Simulation summary

Within rev-vdW-DF2, CHOH adsorbate on Ru(0001) predosed with 1.3 dmbd per square nanometre (1.59 nm² cell, dmbd: 2,3-dimethylbutadiene) (remark: an adsorbed state may be short-lived) is found to have a closest C(ads)–Ru(surf) contact of 2.06 Å, a closest O(ads)–Ru(surf) contact of 2.22 Å, a d(C–H) in the adsorbate of 1.10 Å, a d(C–O) in the adsorbate of 1.49 Å and a d(O–H) in the adsorbate of 0.98 Å. CH₃NC adsorbed on the Al/Ru-terminated RuAl(110) surface was studied in rev-vdW-DF2, where its closest C(ads)–Ru(surf) contact equals 1.91 Å, its closest N(ads)–Ru(surf) contact equals 2.16 Å, its d_max(C-N) within the adsorbate equals 1.44 Å and its d(C–H) in the adsorbate equals 1.10 Å.